Calculated properties

Task: estimate the r²SCAN+rVV10 with HSE06 band edges result for P4/nmm ThOTe(001) on R-3m AgInO2(01-12).
Answer: valence-band offset (ThOTe minus AgInO2) 0.692 eV and conduction-band offset (ThOTe minus AgInO2) -0.384 eV

Q: What does r²SCAN+rVV10 with HSE06 band edges give for Pa-3 RuTe2(110) on P-3m1 HfSe2(0001), fit 2?
A: The valence-band offset (RuTe2 minus HfSe2) is -0.0484 eV and the conduction-band offset (RuTe2 minus HfSe2) is -0.346 eV.

Q: What does r²SCAN+rVV10 with HSE06 band edges give for F-43m boron phosphide (110) covered by Fd-3m germanium(110)?
A: The valence-band offset (Ge minus BP) is 0.750 eV and the conduction-band offset (Ge minus BP) is -0.529 eV.

Q: What does r²SCAN+rVV10 with HSE06 band edges give for C2/m HgCdO2(11-1) on I-42d CuInSe2(110)?
A: The valence-band offset (HgCdO2 minus CuInSe2) is -1.24 eV and the conduction-band offset (HgCdO2 minus CuInSe2) is -0.129 eV.

Task: estimate the r²SCAN+rVV10 with HSE06 band edges result for Fd-3m cobalt(II,III) oxide (110) covered by F-43m aluminum arsenide (110).
Answer: valence-band offset (AlAs minus Co3O4) 1.43 eV and conduction-band offset (AlAs minus Co3O4) 0.207 eV

Task: estimate the r²SCAN+rVV10 with HSE06 band edges result for F-43m CdTe(110) on F-43m AlAs(110).
Answer: valence-band offset (CdTe minus AlAs) 0.171 eV and conduction-band offset (CdTe minus AlAs) -0.518 eV

Q: What does r²SCAN+rVV10 with HSE06 band edges give for P2_1/c Ag2SiS3(10-1) covered by P2_1/c strontium metaniobate (101)?
A: The valence-band offset (SrNb2O6 minus Ag2SiS3) is -2.81 eV and the conduction-band offset (SrNb2O6 minus Ag2SiS3) is -0.802 eV.

Task: estimate the r²SCAN+rVV10 with HSE06 band edges result for Cmcm InVO4(010) on P63/mmc MoSe2(0001).
Answer: valence-band offset (InVO4 minus MoSe2) -4.06 eV and conduction-band offset (InVO4 minus MoSe2) -0.812 eV

Q: What does r²SCAN+rVV10 with HSE06 band edges give for R-3 ZnPdF6(0001) on P63/mmc MoSe2(0001)?
A: The valence-band offset (ZnPdF6 minus MoSe2) is -3.28 eV and the conduction-band offset (ZnPdF6 minus MoSe2) is -0.782 eV.

Task: estimate the r²SCAN+rVV10 with HSE06 band edges result for R-3m KErS2(0001) on Pna21 MgGeN2(100) (remark: 4f levels left out).
Answer: valence-band offset (KErS2 minus MgGeN2) 2.25 eV and conduction-band offset (KErS2 minus MgGeN2) 1.28 eV

Q: What does r²SCAN+rVV10 with HSE06 band edges give for Fdd2 Sr3P4(110) covered by C2/m Sb2AsS2(20-1)?
A: The valence-band offset (Sb2AsS2 minus Sr3P4) is 0.370 eV and the conduction-band offset (Sb2AsS2 minus Sr3P4) is -0.524 eV.

Q: What does r²SCAN+rVV10 with HSE06 band edges give for F-43m CdS(100) on Cmce Ba2PdF6(100), fit 2?
A: The valence-band offset (CdS minus Ba2PdF6) is 1.44 eV and the conduction-band offset (CdS minus Ba2PdF6) is -0.475 eV.

Q: What does r²SCAN+rVV10 with HSE06 band edges give for P-3c1 Mg4Ta2O9(0001) on F-43m BN(111)A, fit 2?
A: The valence-band offset (Mg4Ta2O9 minus BN) is -1.65 eV and the conduction-band offset (Mg4Ta2O9 minus BN) is -1.55 eV.

Q: What does r²SCAN+rVV10 with HSE06 band edges give for Cmc2_1 strontium bismuth tantalate (100) covered by Fm-3m rubidium fluoride (100)?
A: The valence-band offset (RbF minus SrBi2Ta2O9) is -1.56 eV and the conduction-band offset (RbF minus SrBi2Ta2O9) is 2.44 eV.

Q: What does r²SCAN+rVV10 with HSE06 band edges give for Fd-3m carbon(100) covered by Fm-3m lutetium nitride (100), lattice match 3?
A: The valence-band offset (LuN minus C) is 1.62 eV and the conduction-band offset (LuN minus C) is -2.62 eV.

Q: What does r²SCAN+rVV10 with HSE06 band edges give for Fm-3m strontium fluoride (110) covered by Cc bismuth scandate (010)?
A: The valence-band offset (BiScO3 minus SrF2) is 2.64 eV and the conduction-band offset (BiScO3 minus SrF2) is -2.84 eV.